We ran r²SCAN+SOC on neutral interstitial boron in tetragonal Mg4YPt2 (P42/mnm, No. 136) (supercell of 28 atoms) and found that its density of states N(E) averaged over approximately E_F ± 0.4 eV is 0.464 states/eV per atom. We ran r²SCAN on monoclinic Hf2Pt8AlNi5 (Cm, No. 8) (intermediate defect pair) and found that its density of states N(E) averaged over approximately E_F ± 0.4 eV is 0.651 states/eV per atom, its spin polarisation near the Fermi level is -38.90 %, its cell spin magnetic moment is 8.777 μB and its maximum site-projected spin moment is 0.986 μB. When a (100)-oriented surface of tetragonal Fe2ZnAl (I-4m2, No. 119) (3.6 Å thick film) is calculated with PBEsol, the density of states N(E) averaged over approximately E_F ± 0.2 eV is 0.597 states/eV per atom and the maximum site-projected spin moment is 1.581 μB. When Ca substituting for Ag (site 2 of 2) in 4H-Ag (P63/mmc) (1 in 36) is calculated with PBEsol (remark: doubtful), the substitution energy is -0.68 eV.